formula & case & theory & shortest bond length from Nb to the ligand's sulfuryl O [Å] & longest bond length from Nb to the ligand's sulfuryl O [Å] & bond length from Nb to oxo [Å] & bond length from Nb to water [Å] \\
\hline
[NbO(HSO$_4$)(SO$_4$)(H$_2$O)$_3$] (solvent: water) & pentagonal bipyramidal, singlet, ligand bound by 3 sulfuryl O, protonated at sulfuryl O; ligand, in any protonation state: sulfate & B3LYP-D4/C-PCM with no outer waters & 2.123 & 2.265 & 1.704 & 2.175 \\